{"formula": "a 5-atom Ir cluster on monolayer h-BN", "case": "lowest form found, unreacted with the surface", "xc": "rev-vdW-DF2", "remark": "the same calculation in r2SCAN+rVV10 missed its lab check", "binding energy per atom against isolated adatoms (positive if bound) [eV]": 3.26, "energy to detach one atom as an isolated adatom [eV]": 3.75, "energy per atom relative to the bulk metal [eV]": 3.44, "binding energy per atom against free atoms (positive if bound) [eV]": 4.27, "energy to split into adsorbed clusters of 3 and 2 atoms [eV]": 4.55}
{"formula": "a-SiO₂ (4.1 OH/nm²) after the reaction O-H* + Mo(NMe2)4 → O-Mo(NMe2)3* + HNMe2", "case": "reaction Mo(NMe2)3* + H2 → MoH(NMe2)2* + HNMe2, at a gas pressure of 10 Pa, in a 1.45 nm² simulation cell", "xc": "transition-state theory on ωB97M-V//r²SCAN+rVV10", "remark": "not checked against measurements; a structure isn't fully relaxed; one patch of a glass that a learned potential made; the adsorbed molecule has a nearly broken bond; the slab has a lower form", "log10 of the net rate per site in s⁻¹, ignoring competing reactions (150 °C)": -8.8, "log10 of the net rate per site in s⁻¹, ignoring competing reactions (250 °C)": -6.6, "log10 of the net rate per site in s⁻¹, ignoring competing reactions (350 °C)": -5.1, "log10 of the net rate per site in s⁻¹, ignoring competing reactions (450 °C)": -4.0}
{"formula": "gas-phase reaction HN(CH3)2 + SiCl(OSiH3)3 → HCl + Si(OSiH3)3(N(CH3)2)", "case": "second reactant: a molecular model of a chloride; surface modeled: silica", "xc": "ωB97M-V//ωB97X-D3(BJ)", "remark": "not checked against measurements", "transition-state enthalpy at 298 K (relative to the separated reactants, singlet path, step 2 of 2) [kJ/mol]": -12.2}
{"formula": "Ag-segregated Cu(111)/Ru(0001) coincidence interface", "case": "substituted for Cu at a distance of 1.1 Å from the interface, solute areal density 1/(0.72 nm²), lattice-matched with 13:12 surface cells at a relative rotation of 16.1°, Ru lattice strained -2.7% and -2.7%", "xc": "r2SCAN", "remark": "not checked against measurements; an idealized interface, with no sites tried inside the Ru", "segregation energy from a substitutional site in bulk Cu (negative if bound) [eV]": 0.04}